Calculated properties

Q: What does PBE+D3(BJ) give for 1T-HfS2 in P-3m1, trigonal (+2.25% shear strain between [1-100] and [11-20])?
A: The theoretical band gap is 0.82 eV.
Measurements on unstrained HfS2 (P-3m1) find a band gap of 1.96 eV.